gas-phase protolysis NiCp2 + HBr → NiCpBr + CpH
functional: ωB97X-D3(BJ)
length of the reacting Ni–C bond in the first reactant: 2.19 Å
Mayer bond order (MBO) of the reactive Ni–C bond in the first reactant: 1.87
Hirshfeld atomic charge on nickel in reactant 1: 0.23 e
r(H-Br) for the reacting bond of reactant 2: 1.42 Å
second-reactant Mayer bond order for the H–Br bond that undergoes reaction: 0.99